First-principles data

## ordered Hg₀.₂Zn₀.₈S in No. 160
GGA-PBEsol results
orientationally averaged effective hole mass (harmonic average): 0.451 m0

## NbVO5 in Cm, -2.4% biaxial strain in the (001) plane
GGA-PBE results
remark: doubtful
orientationally averaged effective hole mass (harmonic average): 2.153 m0